Formula; Symmetry; Theory; Formation enthalpy [eV atom⁻¹]
Cs2F6HgPt; Fm-3m, cubic; DFT (r2SCAN); -2.10
Ca2FP; R-3m, rhombohedral; DFT (r2SCAN); -2.22
C2Pa2Te; I4/mmm, tetragonal; DFT-PBE; -0.65
As2FeNiSr; I-4m2, tetragonal; DFT (r2SCAN); -0.69
Fe8P; R-3, rhombohedral; DFT-PBE; -0.11
Li2CdGeO4; Pmn21; DFT-PBE; -1.76
RhPb3; I-42m; DFT (LDA); -0.01
Fe3Co4As; Im-3m; DFT-PBE; -0.03
AlNaTe2; I4/mcm, tetragonal; hybrid DFT (HSE06); -0.81
AsClF8; C2/c, monoclinic; r2SCAN+D4; -1.67
Ge2Sb4Te5; R-3m, rhombohedral; DFT-PBE; -0.08
Se4Ti2Zn; Fd-3m, cubic; DFT (r2SCAN); -1.18
NaPO2F2; Pnma; PBE0; -2.58
Cs2InGaF6; Fm-3m; r2SCAN+rVV10; -2.84
Al2Ni; Fm-3m, cubic; DFT (r2SCAN); -0.45
NaInTe2; I4/mcm; r2SCAN+rVV10; -0.73